Calculated properties

Crystal & Space group & System & Method & Heat of solution of Hg [eV] & Heat of solution of Hg at saturation [eV] & Change of volume by one atom of Hg [Å³] \\
\hline
Zr8N5 & P-4m2 & dilute Hg solute & r2SCAN meta-GGA & 2.32 & 2.96 & 1.9 \\
NbB$_{3}$ & C2/c & Hg as a dilute alloying solute & r2SCAN meta-GGA & 4.26 & 4.26 & 5.4 \\